Calculated properties

DFT-LDA run on SbSeCl [C2/m], sheet, 4 layers finished: ionisation energy = 6.03 eV
PET-MAD-S 1.6 (machine-learned potential) run on PbTe₂ [#140] finished: atomic volume = 33.7 Å^3/atom
r2SCAN meta-GGA run on As₅In₈N₃ [#119], Sb on the As site (site 2 of 2), 1 in every 10 substituted finished: mean density of states in a window of roughly ±0.4 eV centred on EF = 0.204 states/eV per atom
HSE06 hybrid DFT run on OZn [#87] finished: formation energy per atom = -1.46 eV/atom; vs experiment: OZn (zincite, P63mc): formation enthalpy -348.3 kJ/mol (298 K)
r2SCAN meta-GGA run on TlCO₂H, (001) film, film thickness ~9 Å finished: ionisation energy = 6.48 eV
r2SCAN meta-GGA run on Rh2Pt [P-3m1], (0001) surface, 6.6 Å film finished: mean distance to the closest neighbouring atom = 2.698 angstrom, geometric slab thickness excluding atomic radii = 4.385 angstrom, smallest interatomic separation = 2.698 angstrom
HSE06 hybrid DFT run on barite-type BF₄K, (100) face, d_slab = 13.0 Å finished: calculated band gap Eg = 9.15 eV
HSE06 hybrid DFT run on Hf4Zr3Ti [Pmn21], Nb substituting for Zr (site 1 of 2), 1 in 12 finished: substitution energy = 0.58 eV